Within HSE06 on r2SCAN geometries, an In atom (neighbours O at 2.10, 2.11, 2.13, 2.17 and 2.21 Å; nearest metal Zn at 3.16 Å; 5.15 Å from the defect) at an O vacancy holding one H (charge 0; as H on metal; the missing O was bonded to 1 In, 1 Ga and 1 Zn; nearest metals In at 1.9 Å, Zn at 2.0 Å, Ga at 2.3 Å, In at 2.8 Å and In at 3.5 Å) in amorphous form of InGaZnO₄ (remark: a learned potential made the glass; it may ionize in a larger cell; this form is never the stable one in HSE06) is found to have a net s spin on the atom (in its PAW sphere) of 0.006 electrons, a net p spin on the atom (in its PAW sphere) of 0.001 electrons and a net d spin on the atom (in its PAW sphere) of 0.001 electrons.